DFT results

PET-OMAD-S+D3(BJ) (machine-learned potential) gives MgSnN2 (I-42d) a C44 of 89.89 GPa, a Hill-averaged Poisson ratio of 0.307, an aggregate compressional wave velocity V_P of 6.366 km/s, a transverse sound velocity v_t of the polycrystalline aggregate of 3.361 km/s and an elastic Debye temperature θ_D of 468.1 K. PBEsol predicts that RhCo (R-3m) (remark: doubtful: it includes the strain energy of another functional's geometry) has a ΔH_f of 0.10 eV/atom.